[GLLB-SC] bismuth selenide chloride [Pnma, no. 62]: average electron effective mass = 0.39 mₑ
[DFT-PBEsol] Mg2GaAl3O8 [Cm], +1.5% uniaxial strain along [010], other dimensions held: average electron effective mass = 0.32 mₑ
[DFT (LDA)] In2Ga2P3As [Pmm2, no. 25], +1% axial strain in the [100] direction: average electron effective mass = 0.05 mₑ
[DFT (LDA)] Li2TaOF5 [P3_1, no. 144]: average electron effective mass = 7.17 mₑ
[DFT-r2SCAN] SnGe2O6 [C2, no. 5], (001) biaxial strain, ε = +1.2%: average electron effective mass = 0.40 mₑ
[DFT-r2SCAN] Cd4SSe2Te [Cm, no. 8]: average electron effective mass = 0.10 mₑ
[r2SCAN+D3(BJ)] elemental selenium [P3_121, no. 152], +1.5% axial strain in the [0001] direction (remark: doubtful: it relaxed to a cell whose proportions differ from the given one's by over 8%): average electron effective mass = 0.20 mₑ
[DFT (LDA)] δ-H3AlO3: average electron effective mass = 0.43 mₑ
[DFT-PBEsol] hexagonal tripotassium antimonide: average electron effective mass = 0.11 mₑ
[DFT-PBEsol] In2Ga4P5As [Cm, no. 8], -1.2% axial strain in the [100] direction: average electron effective mass = 0.10 mₑ
[DFT-PBEsol] PbSrTi2O6 [P4mm, no. 99] (remark: doubtful): average electron effective mass = 0.69 mₑ
[LDA+U] grattarolaite (Fe3PO7) [R3m, no. 160], (0001) biaxial strain, ε = +2.4% (remark: not the ground state; doubtful): average electron effective mass = 2.77 mₑ
[DFT-PBE] Cd4SeTe3 [P3m1, no. 156]: average electron effective mass = 0.04 mₑ
[DFT-PBE] GeSi5N8 [Pm, no. 6], shear strain of +2.25% between the [001] and [010] directions: average electron effective mass = 0.46 mₑ
[GLLB-SC] Sr2Br3I [P-6m2, no. 187], (10-10) biaxial strain, ε = +2.25%: average electron effective mass = 0.44 mₑ
[DFT-r2SCAN] MgLa2TiO6 [P4/mmm, no. 123] (remark: doubtful): average electron effective mass = 0.64 mₑ
[optB88-vdW] Hf2TiS6 [P-3m1, no. 164], (0001) biaxial strain, ε = +1.6% (remark: doubtful): average electron effective mass = 1.04 mₑ
[DFT-PBE] ditantalum pentoxide [Cmmm, no. 65], +3% axial strain in the [100] direction (remark: doubtful): average electron effective mass = 0.41 mₑ
[GFN1-xTB (tight binding)] ZrSi5N8 [I-4, no. 82]: average electron effective mass = 4.13 mₑ
[DFT-PBE] Ge2STe [Cm, no. 8], +1.2% axial strain in the [100] direction: average electron effective mass = 0.19 mₑ
[WC] cadmium metaphosphate [C2/m, no. 12]: average electron effective mass = 0.35 mₑ
[DFT-PBE] Mg4HfSiO8 [C2/m], at 16 GPa: average electron effective mass = 0.47 mₑ
[DFT-r2SCAN] InGaAlP3 [Cm, no. 8] (remark: doubtful): average electron effective mass = 0.36 mₑ
[DFT-r2SCAN] K3LaBr6 [Fm-3m]: average electron effective mass = 0.47 mₑ